Computed values

formula  space group  case  functional  remark  result
CHClBr + Cl channel of gas-phase CHCl2Br dissociation  -  -  CCSD(T)//ωB97X-D3(BJ)  not checked against measurements  bond dissociation energy at 0 K 3.14 eV
ζ-Nb2O5  -  Cl_{O} defect, on the 8f site with 2 Nb neighbours at a mean 1.94 Å  r²SCAN with HSE06 band edges  a further charge may be stable; this method missed its lab check  highest stable charge 1 e; lowest stable charge 0.00 e
Al-doped Ge (Fd-3m, 6.8×10²⁰ cm⁻³, 1.56 at.% substitutional Al)  -  periodic array of neutral dopants, at the undoped r2SCAN lattice, no spin-orbit coupling, conduction band edge taken at L  HSE06 on r²SCAN geometries  not checked against measurements  Fermi level below the valence band edge (undoped host with as many holes in rigid bands) 0.322 eV; density of states at the Fermi level (undoped host with as many holes in rigid bands) 3.4e+21 per eV per cm³
amorphous Si3N4 with 4.3 NH2 and 4.3 NH per 100 Å² of surface  -  reaction [C2H3O2]* + HfCp(OMe)3 → OMe* + [C2H3O2]Hf(C5H5)(OMe)2 (HfCp(OMe)3 = (cyclopentadienyl)trimethoxohafnium) at a full inhibitor layer of acetic acid (bound by AcOH + NH2* → C2H3O2* + NH3; 4.3 per nm²), less one molecule per cell,, 1.16 nm² cell, gas at 10 Pa  transition-state theory on optB88-vdW//r²SCAN+rVV10  not checked against measurements; its edge-sharing tetrahedra may be unusually reactive; one patch of a glass that a learned potential made; the slab has a lower form; with estimated vibrations  log10 of the rate constant of the reaction from the adsorbed state in s⁻¹ (250 °C) -8.4
the aqueous cleavage of the Ge-Si bond of GeH2(SiH3)-SiH3 (a cluster model of SiGe) by OH⁻ with N(CH3)4⁺  -  3 further explicit waters, etchant at 1 mol/L, its parts already together, direct path with no adduct  ωB97M-V/C-PCM//B3LYP-D4  this method missed its lab check; no saddle was found, so a constrained structure stands in for it  Gibbs energy of the first transition state relative to the separated reactants (Ge-O forms, Ge-Si breaks and H transfer, 25 °C) 97.9 kJ/mol
SiO2 on the polar faces of 4H-SiC  -  added Si atom (bonded to 4 Si at 2.15 to 2.16 Å; 6.4 Å into the 4H-SiC from the interface at the Si face (0001) of 4H-SiC) at Si on C's site (charge 0; 6.4 Å into the 4H-SiC from the interface at the Si face (0001) of 4H-SiC) in a stack  HSE06 hybrid DFT  one small model of the interface  intrinsic-atomic-orbital (IAO) charge of Si (ground state) -0.25 e
the gas-phase dissociative electron attachment e⁻ + MoF → Mo + F⁻  -  -  CCSD(T)//ωB97X-D3(BJ)  not checked against measurements  thermochemical threshold energy at 0 K 1.42 eV
monoclinic ZrO2  P21/c  Ti on Zr's site, charge -2, spin 1, about C1 symmetry, nucleus: Zr with 7 O at 1.98 to 2.32 Å, 3.93 Å from the atom with the most spin  r²SCAN on HSE06 geometries  not checked against measurements  quadrupole coupling eQVzz/h of ⁹¹Zr -33.0 MHz
brookite TiO2 with 1 Sr for Ti and 1 O vacancy in 8 formula units  -  lowest arrangement found, stress-free  HSE06 on r²SCAN+rVV10 geometries  the same calculation in r2SCAN+rVV10 missed its lab check; the brookite cell is partly reconstructed; these methods wrongly put other TiO2 phases below rutile; the brookite cell's phonons weren't tested  energy relative to the rutile phase -36.2 meV per formula unit
oxygen vacancy (V_O) in amorphous indium zinc oxide with In:Zn = 1:3  -  153-atom sample no. 4  HSE06 (relaxed in HSE06)  a learned potential made the glass; not checked against measurements; the RPA puts such levels lower in energy  transition level below conduction band (+2/0, between each charge's most stable site) -0.23 eV
aqueous-phase deprotonation step [Co(C6H6O7)(H2O)3] → [Co(C6H5O7)(H2O)3]⁻ + H⁺  -  ligand, in any protonation state: citrate  ωB97M-V/SMD//B3LYP-D4 with no outer waters and a literature proton hydration energy  this method missed its lab check; the method's mean absolute error on like measurements is 4.1 log units  pKa at 25 °C 2.6; standard Gibbs energy of reaction at 25 °C 15.1 kJ/mol
glassy InGaZnO4  -  Zn atom (bonded to 5 O; 3.94 Å from the defect) at an O vacancy holding one H (charge -1; as H on metal; the missing O was bonded to 3 In and 1 Ga; nearest metals In at 2.1 Å, In at 2.3 Å, Ga at 2.4 Å, In at 2.6 Å and Ga at 3.7 Å)  HSE06 on r²SCAN geometries  such values missed their lab check; a learned potential made the glass; metals trap two of the electrons, and in HSE06 such forms are almost never as stable as charge +1  quadrupole coupling C_Q of ⁶⁷Zn 21.0 MHz
gas-phase dissociation ZnH(OMe)⁺ → Zn(OMe) + H⁺  -  -  ωB97M-V//ωB97X-D3(BJ)  not checked against measurements  dissociation energy at 0 K 7.63 eV
gas-phase reaction Co(iPr-amd)2 → Co(CH3CH(CH3)NC(CH3)NCHCH3)(iPr-amd) + CH3  -  iPr-amd: N,N'-diisopropylacetamidinate  a collision-limit estimate on ωB97M-V//PBE0-D3(BJ) with Lindemann falloff  not checked against measurements; spin-contaminated; a ground state's spin is unsure  log10 of an upper bound on the rate constant in s⁻¹ (300 °C, in 100 Pa of N2) -10.1
solution-phase Si-Si bond oxidation of Si(SiH3)2(OH)-SiH3 (Si cluster model, oxidizer: H2O2, solvent: water)  -  no further explicit waters, etchant at 1 mol/L, one-step oxidation  ωB97M-V/SMD//B3LYP-D4  this method missed its lab check  electronic energy of the reactant complex relative to the separated reactants -22.0 kJ/mol; electronic energy of the product complex relative to the separated reactants -554.7 kJ/mol
H3PO4-mediated Sc–N bond scission in the ScN model cluster Sc(OH)2(H2O)-NHSc(OH)2(H2O) in water  -  3 further explicit waters, etchant at 1 mol/L, a path on which the metal first binds the new group  ωB97M-V/SMD//B3LYP-D4  this method missed its lab check; the change with temperature is unreliable; rough, as its top isn't a saddle; the metal has fewer neighbors than in many solids, so may react far more easily than its film; the metal may hold too few waters; ωB97M-V's barriers on metals are below measured ones; forms with a further bridge, which can be much lower, were left out  Gibbs energy barrier at 80 °C (largest rise from the reactants or any minimum reached first) 54.4 kJ/mol; log10 of the Eyring rate per bond in s⁻¹ (80 °C, 1 mol/L of etchant) 4.8; Gibbs energy barrier at 160 °C (largest rise from the reactants or any minimum reached first) 54.7 kJ/mol; log10 of the Eyring rate per bond in s⁻¹ (160 °C, 1 mol/L of etchant) 6.4
reaction Ru(Me-amd)2(CO)2* → Ru(CH3NC(CH3)NCH2)(Me-amd)(CO)2* + H* on Ru(10-15)  -  Me-amd: N,N'-dimethylacetamidinate  optB88-vdW//rev-vdW-DF2  the same calculation in rev-vdW-DF2 missed its lab check; DFT didn't follow the whole path  activation barrier from the adsorbed reactant 0.87 eV; energy of the transition state relative to the gas-phase reactant -4.67 eV
fluorinated MgO(111), with 13.1 bridging F per nm²  -  O atom (bonded to O and 3 Mg of the surface) of adsorbed atomic O, coverage 1.09 per nm²  r²SCAN ΔSCF on r²SCAN+rVV10 geometries  not checked against measurements; a bond of the surface opens  core-level O 1s binding-energy shift (relative to O bonded to 2 H in gaseous H2O) -1.21 eV; initial-state part of the O 1s shift (relative to O bonded to 2 H in gaseous H2O) 1.70 eV; final-state (screening) part of the O 1s shift (relative to O bonded to 2 H in gaseous H2O) -2.91 eV
(101) surface of α-cristobalite SiO2 bearing 2.4 trimethylsiloxy and 2.4 OH groups per square nanometer  -  O atom (in C4H8O; bonded to C, and to Si of the surface) of reacted butanal (turned into C5H11O (with CH3 from the slab, on Si)), coverage 0.61 per nm²  PBEsol ΔSCF on r²SCAN+rVV10 geometries  not checked against measurements; one of several forms of this termination; other products may be lower  core-level O 1s binding-energy shift (relative to O bonded to C in gaseous butanal) -1.73 eV
carbon–bromine neutral-atom pair in isolation  -  lowest electronic state found, relative to the separate atoms  scalar-relativistic ωB97M-V  not checked against measurements  interaction energy (0.4 Å apart) 876.2 eV; interaction energy (0.45 Å apart) 630.2 eV; interaction energy (0.5 Å apart) 464.2 eV; interaction energy (0.6 Å apart) 268.8 eV; interaction energy (0.7 Å apart) 166.0 eV; interaction energy (0.8 Å apart) 104.0 eV
interstitial Al in porous organosilicate glass (SiCOH) (methyl:Si ratio 2:3)  -  charge +2, mean over cells' lowest sites  r2SCAN meta-GGA  the glass is a bond-switching model  Bader charge of Al 1.84 e; net spin moment 1 μB
reaction Al(acac)Cl2* → AlCl2* + acac* on Al-terminated θ-CuAl2(001)  -  acac: acetylacetonate  harmonic transition-state theory on optB88-vdW//rev-vdW-DF2  the same calculation in rev-vdW-DF2 missed its lab check on barriers; DFT didn't follow the whole path  log10 of the reaction probability per collision from the gas (300 °C) 0.0
clean (001) surface of silicon with 2×1 periodicity  -  reaction BCl3(g) → BCl2* + Cl* (dissociative adsorption; the two halves go to neighbouring atoms of two dimers in one row) at whichever two nearby dimer atoms give the lowest path (bare Si and bare Si), 2.36 nm² cell  r²SCAN+rVV10  not checked against measurements; a state with two lone dangling bonds may have a lower, spin-polarized form  reaction energy (from the separated reactants to the product) -2.25 eV
the gas-phase dissociation WCl5(OEt)⁻ → WCl5 + OEt⁻  -  -  ωB97M-V//ωB97X-D3(BJ)  not checked against measurements; far from the other functionals  dissociation energy at 0 K 5.03 eV